Formula, Case, Functional, Remark, Mode kinetic energy fraction on the defect C, Fraction of the mode's kinetic energy on one O atom 1.12 Å from the defect C atom, Inclination to the c axis of the motion of the carbon atom in the defect [°]
alpha-quartz O2Si, "carbon-aluminum pair (C_O–Al_Si), charge +3, C1 symmetry, local vibrational mode: the only one, mainly a stretch of O-C", r2SCAN, the structure may be metastable in r2SCAN, 0.59, 0.41, 49